Calculated properties

trigonal Sn6CuAg5 (P-3m1, no. 164), -1.5% (0001) biaxial strain; PBE+D3(BJ); volume 21.6 Å³/atom